First-principles data

Calculations on BaPb3F8 (Pm) with PBE0 yield a total magnetic moment per atom of 0.00 μB per atom.

With r2SCAN, we obtain for Li4Sn5Bi3 (R3m) a total magnetic moment per atom of 0.00 μB per atom.

Calculations on Rb3BAs2 (C2/c) with PBE yield a total magnetic moment per atom of 0.00 μB per atom.

Calculations on PdCrO4 (Imma) with r2SCAN yield a total magnetic moment per atom of 0.00 μB per atom.

With r2SCAN, we obtain for RbAgF5 (P2_1) a total magnetic moment per atom of 0.00 μB per atom.

With r2SCAN+U, we obtain for Ba2Ni2O5 (P3m1) a total magnetic moment per atom of 0.11 μB per atom.

With r2SCAN, we obtain for V2NH (I4_1/amd) a total magnetic moment per atom of 0.00 μB per atom.

With PBE, we obtain for Hf3(BO3)4 (R32) a total magnetic moment per atom of 0.00 μB per atom.

Calculations on Y4Th3O12 (P-1) with r2SCAN yield a total magnetic moment per atom of 0.00 μB per atom.

Calculations on ZrRh3B (Pm-3m) with r2SCAN yield a total magnetic moment per atom of 0.00 μB per atom.

Calculations on SrCa2WO6 (P-1) with r2SCAN yield a total magnetic moment per atom of 0.00 μB per atom.

Calculations on CuCr2S4 (P2_1/m) with PBE yield a total magnetic moment per atom of 0.71 μB per atom. When CuCr2S4 (spinel, Fd-3m) is measured, the saturation moment per atom is 0.657 μB (4.5 K).